Computed values

| Compound | Space group | System | Functional | Remark | Formation energy [eV] |
|---|---|---|---|---|---|
| Mg3Zn4O7 | R3m | neutral O vacancy (site 1 of 7), 42-atom cell, from the pure elements | PBE | - | 4.2 |
| Sn3GeO8 | Pmm2 | neutral Sn vacancy (site 1 of 6), 24-atom cell, from the pure elements | SevenNet-l3i5 (machine-learned potential) | - | 11.4 |
| Ge2 Sb1 Sc1 Te5 | P3m1 | neutral germanium-site vacancy (VGe) (site 2 of 2), 36-atom supercell, referenced to the pure elements | rev-vdW-DF2 | - | 0.4 |
| Al1 Cu2 In1 O4 | P-3m1 | neutral aluminum-on-copper antisite defect (AlCu), 32-atom supercell, referenced to the pure elements | PBEsol | - | -0.8 |
| Nb2 S1 Se3 | P3m1 | neutral boron in an interstitial position (B$_{i}$), 24-atom supercell, referenced to the pure elements | PBE | doubtful: it includes the strain energy of another functional's geometry | 0.6 |
| wurtzite AlN | - | neutral hydrogen in an interstitial position (H$_{i}$), 36-atom simulation cell, Al-rich chemical potentials | r²SCAN+D3(BJ)-ATM | - | 3.0 |
| Co1 Pd1 | R-3m | neutral palladium-on-cobalt antisite defect (PdCo), 32-atom simulation cell, Pd-rich chemical potentials | PBEsol | - | 0.0 |
| O3-NaRhO$_2$ | - | neutral oxygen-site vacancy (VO), 28-atom supercell, referenced to the pure elements | PBE | doubtful: it includes the strain energy of another functional's geometry | 2.9 |